Calculated properties

PBEsol on HSE06 geometries run on c-BN, O substituting for N complexed with an interstitial H atom, charge state +1, total spin 1/2, approximate point group C3v (remark: this charge is never the stable one) finished: integrated spin density summed over all B sites = 0.36 electrons, integrated spin density summed over all H sites = 0.26 electrons, integrated spin density summed over all N sites = 0.17 electrons, integrated spin density summed over all O sites = 0.21 electrons